Computed values

[r2SCAN] InVSe2 (P-6m2): d ln M/d ln V = 2.51, modulus of hydrostatic compression = 42.5 GPa
[r2SCAN] RbCuAl(PO4)2 (P2_1/c): d ln M/d ln V = 0.07, modulus of hydrostatic compression = 60.8 GPa
[r2SCAN] NiPt2 (Pnma): d ln M/d ln V = 0.52, modulus of hydrostatic compression = 223 GPa
[r2SCAN] YSc2Ni (Pnma): d ln M/d ln V = 0.47, modulus of hydrostatic compression = 62.9 GPa